Simulation summary

rhombohedral La2Ni3Ir [R-3m]
functional: r2SCAN meta-GGA
resistivity times mean free path along worst axis: 14.8 ×10⁻¹⁶ Ω m²

monoclinic Zr2Ta4C3P3 [C2/c]
functional: r2SCAN meta-GGA
resistivity times mean free path along worst axis: 26.0 ×10⁻¹⁶ Ω m²

monoclinic Pd8InSb2 [C2/m]
functional: r2SCAN meta-GGA
resistivity times mean free path along worst axis: 18.7 ×10⁻¹⁶ Ω m²

tetragonal YGaSn [I41md]
functional: r2SCAN meta-GGA
resistivity times mean free path along worst axis: 19.8 ×10⁻¹⁶ Ω m²

tetragonal Ti2CuBi3 [P-4m2]
functional: r2SCAN meta-GGA
resistivity times mean free path along worst axis: 56.6 ×10⁻¹⁶ Ω m²
spin polarisation of current: -10 %

Zr5Ru4Zn [P4/mmm]
functional: r2SCAN meta-GGA
resistivity times mean free path along worst axis: 68.4 ×10⁻¹⁶ Ω m²

orthorhombic LaAg2Sb2 [Cmcm]
functional: r²SCAN+rVV10
resistivity times mean free path along worst axis: 58.9 ×10⁻¹⁶ Ω m²

tetragonal AgGa2Al5 [I4/mmm]
functional: r2SCAN meta-GGA
resistivity times mean free path along worst axis: 8.97 ×10⁻¹⁶ Ω m²

tetragonal HfTa2Ga4 [I4/mmm]
functional: r2SCAN meta-GGA
resistivity times mean free path along worst axis: 38.5 ×10⁻¹⁶ Ω m²

TiIrPdZn [I-4m2]
functional: r2SCAN meta-GGA
resistivity times mean free path along worst axis: 58.6 ×10⁻¹⁶ Ω m²

Zr4RhIr2 [R-3m]
functional: r2SCAN meta-GGA
resistivity times mean free path along worst axis: 13.3 ×10⁻¹⁶ Ω m²

Zr3Ir2PtZn3 [P-62m]
functional: r2SCAN meta-GGA
resistivity times mean free path along worst axis: 19.7 ×10⁻¹⁶ Ω m²

orthorhombic Ni4GaSn [Pmc21]
functional: r2SCAN meta-GGA
resistivity times mean free path along worst axis: 34.4 ×10⁻¹⁶ Ω m²

tetragonal Sc5BSe4 [I4/m]
functional: r2SCAN meta-GGA
resistivity times mean free path along worst axis: 22.0 ×10⁻¹⁶ Ω m²

tetragonal La2AuGa7 [P4mm]
functional: r2SCAN meta-GGA
resistivity times mean free path along worst axis: 41.3 ×10⁻¹⁶ Ω m²

rhombohedral Sc3Ni8Zn [R3m]
functional: r2SCAN meta-GGA
resistivity times mean free path along worst axis: 14.5 ×10⁻¹⁶ Ω m²